Calculated properties

Q: What does PBEsol on HSE06 bands+SOC give for wurtzite BP (space group P6_3mc, no. 186) (+0.8% equibiaxial strain in (11-20))?
A: The hole mobility at 300 K (normal to the strained plane) is 4925 cm²/(V s).
Experimentally, unstrained BP (sphalerite, low-temperature, F-43m) has a hole mobility of 70 cm²/(V s) (298 K).

Task: estimate the PBEsol on HSE06 bands+SOC result for c-BN (-4.5% equibiaxial strain in (001)) (remark: doubtful).
Answer: hole mobility at 300 K (normal to the strained plane) 978.7 cm²/(V s)
Measurements on BN (cubic, F-43m) find a hole mobility of 500 cm²/(V s) (5e+18 carriers per cm³, Hall mobility, p-type).